NbTiLaO₆ (space group C2), point defect S_O (site 2 of 6), 1 in 24
functional: HSE
remark: doubtful: the cells may differ in a second way, such as a distortion that only some of them made, so their differences needn't come from the stated change
substitution energy: 3.3 eV

Au₁₅Pt (space group P6̄m2)
functional: HSE
density of states within about 0.4 eV of the Fermi level: 0.266 states/eV per atom

Pt₁₀Mo₅Ta (space group Immm)
functional: PET-OMAD-S (machine-learned potential)
formation energy: -0.3 eV per atom

AuLaO (space group R3̄m)
functional: r²SCAN
formation energy: -2.3 eV per atom

Ga₄In₂Te₃SSe₂ (space group Cm)
functional: r2SCAN-L
hole mass (harmonic mean over directions): 0.833 m_e

SnCdCu₂S₃Se (space group Cm), point defect Sb_Sn, 1 in 4
functional: r²SCAN
lattice constant a: 7.980 Å
lattice constant b: 8.012 Å
lattice constant c: 6.837 Å
mean distance from the doped site to its 4 nearest neighbours: 2.582 Å
change in volume per atom: 0.838 %

BaYPt2P2 (space group P-3m1)
functional: r2SCAN+D3(BJ)-ATM+SOC
formation energy: -1.4 eV per atom

Sc3CuZn3Si2 (space group P31m), neutral Sc vacancy, 27-atom cell, from the pure elements
functional: BEEF-vdW
remark: doubtful: it includes the strain energy of another functional's geometry
formation energy: 3.2 eV

Mn3GaC (space group R-3m), Hg substituting for Ga, 1 in 7
functional: GGA-PBEsol
substitution energy: 1.4 eV

Mg2Zn2S3Se (space group P4/mmm)
functional: HSEsol
remark: doubtful
calculated band gap: 0.3 eV

Pt₂CaB₂C (space group I4/mmm), neutral point defect v_C, 30-atom cell
functional: SOGGA
density of states within about 0.4 eV of the Fermi level: 0.195 states/eV per atom

NbBr2I2 (space group Immm), S substituting for I (site 1 of 2), 1 in 16
functional: HSE06+D3
calculated widest gap near the Fermi level: 1.400 eV
calculated gap between filled and empty levels: 1.400 eV
net spin moment of the cell: 1 μB
largest spin moment on one atom: 0.385 μB

Bi₃Sb₃Te₈ (space group C2/m)
functional: AM05
remark: doubtful: it includes the strain energy of another functional's geometry
energy of mixing from Bi3Te4 and Sb3Te4 in the Cmmm structure: -3.948 meV/atom

ordered In₀.₃₇₅Ga₀.₆₂₅P₀.₈₇₅As₀.₁₂₅ (space group Cm), neutral point defect P_Ga (site 2 of 5), 32-atom cell, from the pure elements
functional: r²SCAN
remark: doubtful
formation energy: 2.5 eV

ordered SrSnSe₁.₅S₀.₅ (space group Cm)
functional: AM05
hole mass (harmonic mean over directions): 0.142 m_e

Ca2MgPd4Sb3 (space group P-4m2), neutral Mg-on-Pd antisite (site 2 of 3), 30-atom cell, from the pure elements
functional: GGA-PBEsol
formation energy: 0.3 eV